First-principles data

We ran HSE06 hybrid DFT on LiAgPbSnS2Se2 [P1, no. 1] (remark: doubtful: it includes the strain energy of another functional's geometry) and found that its energy of mixing ΔE_mix (reference states: Li2PbSnS2Se2 and Ag2PbSnS2Se2, both in space group C2) is 2.109 meV per atom.